Calculated properties

the reaction CH3CH2I* → C2H5* + I* on Ru(0001) precovered with 2.9 PF3 per nm² (1.02 nm² cell) was studied in harmonic transition-state theory on rev-vdW-DF2 (remark: this method missed its lab check on clean surfaces' barriers; any barrier to entering the layer is left out), where its log10(reaction probability per collision from the gas) at 300 °C, site blocking by the layer ignored equals 0.0.

Within harmonic transition-state theory on optB88-vdW//rev-vdW-DF2, the reaction Mo(PF3)6* → Mo(PF3)5* + PF3* on Mo(110) (remark: the same calculation in rev-vdW-DF2 missed its lab check on barriers; only an estimate, as no saddle converged; a reactant or product has no intact minimum; further bonds break past the saddle) is found to have a log₁₀ of the surface reaction probability per collision from the gas phase at 300 °C of -8.2.

Within harmonic transition-state theory on optB88-vdW//rev-vdW-DF2, the dissociation of adsorbed CH₃OH to adsorbed CH₃O and H on Ir(211) with 1.6 preadsorbed acetylacetonate ligands per nm² (1.82 nm² cell, acac: acetylacetonate) (remark: the same calculation in rev-vdW-DF2 missed its lab check on clean surfaces' barriers; the layer has a lower arrangement that the search missed; the barrier may be too high, as the path starts above the reactants' lowest state; the search may have missed a lower arrangement of the layer; any barrier to entering the layer is left out) is found to have a log10(reaction probability per collision from the gas) at 300 °C, site blocking by the layer ignored of -0.8.

Within harmonic transition-state theory on r2SCAN+rVV10//rev-vdW-DF2, the surface reaction H₂O₂* → OOH* + H* on the (111) face of rhodium at an initial methylcyclopentadienyl (MeCp) coverage of 1.9 nm⁻² (supercell area of 1.57 nm²) (remark: the same calculation in rev-vdW-DF2 missed its lab check on clean surfaces' barriers; any barrier to entering the layer is left out; the slab's lower magnetic state isn't used) is found to have a log10(reaction probability per collision from the gas) at 300 °C, site blocking by the layer ignored of 0.0.